r2SCAN gives the (100) face of TmCoGa5 (space group #123) (TmCoGa2 termination above 3 Ga and, on the other side, 3 Ga termination above TmCoGa2) a surface energy averaged over both terminations of 1.33 J m⁻² and an average of the principal surface stresses (mean of both faces, tension positive) of 1.9 N/m.
r2SCAN gives the (001) surface of Mg7Sn (space group I4/mmm) (ending in 2 Mg over 2 Mg and MgSn and, on the other side, ending in 2 Mg over MgSn) a surface energy averaged over both terminations of 0.81 J m⁻² and an average of the principal surface stresses (mean of both faces, tension positive) of 1.1 N/m.
r2SCAN predicts that the (112) face of InPS4 (space group #82) (S termination above InP and, on the other side, S termination above 2 S) has a surface energy averaged over both terminations of 0.34 J m⁻², a filled surface-state position with respect to the VB maximum of 0.50 eV, a lowest empty surface level below the bottom of the conduction band of 0.23 eV and an average of the principal surface stresses (mean of both faces, tension positive) of 0.1 N/m.
r2SCAN gives the (100) face of Zr2Pd3Cu (space group #99) (ZrPdCu termination above ZrPd2 and, on the other side, ZrPd2 termination above ZrPdCu) a surface energy averaged over both terminations of 2.15 J m⁻² and an average of the principal surface stresses (mean of both faces, tension positive) of 1.1 N/m.
r2SCAN gives the (11-21) face of YPtSn (space group #189) (PtSn termination above Y and, on the other side, 2 Pt termination above 2 Y) a surface energy averaged over both terminations of 1.12 J m⁻² and an average of the principal surface stresses (mean of both faces, tension positive) of 1.6 N/m.
r2SCAN gives the (001) surface of Zn2Fe2OTe3 (space group P-4m2) (ending in half a plane of Te over Fe, Te and Fe and, on the other side, ending in half a plane of Te over Zn) a surface energy averaged over both terminations of 0.44 J m⁻² and an average of the principal surface stresses (mean of both faces, tension positive) of -1.7 N/m.
r2SCAN predicts that the (111) surface of rock-salt GaTe (space group Fm-3m) (ending in Te over Ga and, on the other side, ending in Ga over Te) has a surface energy averaged over both terminations of 0.18 J m⁻² and an average of the principal surface stresses (mean of both faces, tension positive) of 0.0 N/m.
r2SCAN gives the (10-10) face of Pd25Ge9 (space group #147) (Pd termination above Pd and Pd4Ge3 and, on the other side, Pd termination above 2 Pd) a surface energy averaged over both terminations of 1.37 J m⁻² and an average of the principal surface stresses (mean of both faces, tension positive) of 2.4 N/m.
r2SCAN predicts that the (113) face of Cu2HgGeTe2S2 (space group #42) (Te termination above Cu and, on the other side, Ge termination above CuS) has a surface energy averaged over both terminations of 0.30 J m⁻² and an average of the principal surface stresses (mean of both faces, tension positive) of 1.0 N/m.
r2SCAN predicts that the (001) face of PtSnTe (space group #29) (Sn termination above Pt and, on the other side, Te termination above Pt) has a surface energy averaged over both terminations of 0.89 J m⁻² and an average of the principal surface stresses (mean of both faces, tension positive) of -0.1 N/m.
r²SCAN+U gives the (110) face of MgFeF4 (space group #65) (F termination above Mg and, on the other side, F termination above Fe) a surface energy averaged over both terminations of 0.88 J m⁻², a filled surface-state position with respect to the VB maximum of 0.29 eV and an average of the principal surface stresses (mean of both faces, tension positive) of 0.6 N/m.
r2SCAN gives the (101) face of CaCoN (space group #131) (Co termination above Ca and, on the other side, Ca termination above CoN2) a surface energy averaged over both terminations of 1.45 J m⁻² and an average of the principal surface stresses (mean of both faces, tension positive) of 1.8 N/m.
r²SCAN+rVV10 gives the (01-18) face of CuPt-ordered In0.5Ga0.5As (As termination above InGaAs and, on the other side, InGaAs termination above As) a surface energy averaged over both terminations of 0.72 J m⁻² and an average of the principal surface stresses (mean of both faces, tension positive) of 0.7 N/m.
r2SCAN predicts that the (100) face of tetragonal Cr2B (B termination above Cr and, on the other side, Cr termination above Cr) has a surface energy averaged over both terminations of 4.24 J m⁻² and an average of the principal surface stresses (mean of both faces, tension positive) of 4.0 N/m.
r2SCAN predicts that the (100) face of Y2Cu3Ga4Al (space group #115) (YCu2Ga2 termination above YCuGa2Al and, on the other side, YCuGa2Al termination above YCu2Ga2) has a surface energy averaged over both terminations of 1.48 J m⁻² and an average of the principal surface stresses (mean of both faces, tension positive) of 1.6 N/m.
r2SCAN gives the (110) face of Pr3InO (space group #221) (PrInO termination above 2 Pr and, on the other side, 2 Pr termination above PrInO) a surface energy averaged over both terminations of 1.20 J m⁻² and an average of the principal surface stresses (mean of both faces, tension positive) of 1.3 N/m.
r2SCAN gives the (11-20) face of SrB12H12 (space group #159) (H (out of BH2) termination above H (out of BH), H, B (out of BH), BH, B, BH (out of BH2) and BH and, on the other side, H (out of BH2) termination above H (out of BH), H, B (out of BH), H, B, B, BH (out of BH2) and BH) a surface energy averaged over both terminations of 0.16 J m⁻², a filled surface-state position with respect to the VB maximum of 0.28 eV, a lowest empty surface level below the bottom of the conduction band of 0.37 eV and an average of the principal surface stresses (mean of both faces, tension positive) of 0.0 N/m.
r2SCAN predicts that the (100) face of lacunar spinel AlMo4S8 (space group #216) (4 S termination above 2 Mo) has a surface energy averaged over both terminations of 0.47 J m⁻² and an average of the principal surface stresses (mean of both faces, tension positive) of 0.9 N/m.
r2SCAN predicts that the (111) face of rocksalt YbS (S termination above Yb and, on the other side, Yb termination above S) has a surface energy averaged over both terminations of 2.09 J m⁻² and an average of the principal surface stresses (mean of both faces, tension positive) of -0.3 N/m.
r2SCAN gives the (0001) face of La2Rh3Ir (space group #166) (Ir termination above La and, on the other side, La termination above 3 Rh) a surface energy averaged over both terminations of 1.74 J m⁻² and an average of the principal surface stresses (mean of both faces, tension positive) of 3.2 N/m.
r2SCAN predicts that the (001) face of LaZn2GaAl (space group #44) (a half layer of La termination above Ga and, on the other side, a half layer of La termination above Zn) has a surface energy averaged over both terminations of 1.52 J m⁻² and an average of the principal surface stresses (mean of both faces, tension positive) of 0.7 N/m.
r2SCAN predicts that the (001) face of Ta4WMn (space group #123) (Ta termination above Mn and, on the other side, Ta termination above W) has a surface energy averaged over both terminations of 3.16 J m⁻² and an average of the principal surface stresses (mean of both faces, tension positive) of 3.1 N/m.
r2SCAN predicts that the (10-11) face of TaCo3 (space group #166) (2 Co termination above 2 Co and Co and, on the other side, 2 Co termination above Co) has a surface energy averaged over both terminations of 2.71 J m⁻² and an average of the principal surface stresses (mean of both faces, tension positive) of 1.9 N/m.
r2SCAN predicts that the (01-12) face of K8Na3Tl13 (space group #166) (2 Na termination above K and, on the other side, K termination above Tl) has a surface energy averaged over both terminations of 0.33 J m⁻² and an average of the principal surface stresses (mean of both faces, tension positive) of 0.2 N/m.